r2SCAN+rVV10 run on Sr₂GeSbAs (P2₁/m, monoclinic) finished: field gradient Vzz (Ge) = -9.92 ×10²¹ V/m², field gradient's asymmetry (Ge) = 0.55, quadrupole coupling size (Ge) = 47.0 MHz, highest NQR line (Ge) = 7.64 MHz, field gradient Vzz (Sb) = -26.2 ×10²¹ V/m², field gradient's asymmetry (Sb) = 0.78
DFT-HSE06 run on HoZnPO (R3̄m, rhombohedral) (remark: 4f levels left out) finished: computed band gap = 1.9 eV
DFT-r2SCAN run on Na₂CaLuF₈ (I4̄m2, tetragonal) finished: site moments (Lu) = 0.15 μB, site moments (F) = 0.11 μB
DFT-r2SCAN run on Ca₂NiCu₃Sb₄ (P4̄m2, tetragonal) finished: quadrupole coupling size (Ni) = 1.94 MHz, highest NQR line (Ni) = 0.969 MHz
DFT-r2SCAN run on Y₃ScZn₂ (P4/mmm, tetragonal) finished: wavelength (dip in reflectance) = 660 nm, reflectance (dip in reflectance) = 45 %
DFT-r2SCAN run on MgNbNi6 (P4/mmm) finished: magnetisation = 0.060 T, spin polarisation at Fermi level = -81 %
r2SCAN+rVV10 run on Sn2BiTe (I41/amd) finished: width of hyperbolic range = 0.00 eV, mean interband ε2 from 800 to 2500 nm = 54
DFT-r2SCAN run on LiHgN (F4̄3m, cubic) finished: nearest neighbours (Hg–N) = 2.36 Å, nearest neighbours (Li–N) = 2.36 Å
DFT-r2SCAN run on Fe₂Co₅Si (Pbam, orthorhombic) finished: states at the Fermi level per eV per atom of its element (Fe 3d) = 0.26, states at the Fermi level per eV per atom of its element (Co 3d) = 0.59, states at the Fermi level per eV per atom of its element (Si 3p) = 0.23
DFT-r2SCAN run on Nb₆GaSn (Amm2, orthorhombic) finished: electrons per atom (filled shells, Nb 4d) = 4.2, band centre from the Fermi level (filled shells, Nb 4d) = -2.00 eV, electrons per atom (filled shells, Ga 4s) = 1.1, band centre from the Fermi level (filled shells, Ga 4s) = -7.07 eV, electrons per atom (filled shells, Ga 4p) = 2.4, band centre from the Fermi level (filled shells, Ga 4p) = -2.67 eV
r2SCAN+rVV10 run on BaLaMnSe₃ (Cmcm, orthorhombic) finished: log moment slope with log volume = 0.21, hydrostatic bulk modulus = 43.5 GPa
r2SCAN+rVV10 run on PdPtTe₃ (R3̄m, rhombohedral) finished: volume = 24 Å³/atom
r2SCAN+rVV10 run on C12H12Cl2N2Pt (C2/c) finished: energy of formation = -0.1 eV/atom
DFT-r2SCAN run on NiRhSn₄ (P4/mmm, tetragonal) finished: reflectance (450 nm) = 53 %, reflectance (550 nm) = 59 %, reflectance (633 nm) = 55 %, reflectance (650 nm) = 55 %
DFT-r2SCAN run on Y₆MgZn₅ (Immm, orthorhombic) finished: interband ε2 (3 eV) = 13, interband ε2 (5 eV) = 4.3
DFT-r2SCAN run on Y₂Ir₂In₃ (C2/m, monoclinic) finished: energy of formation = -0.7 eV/atom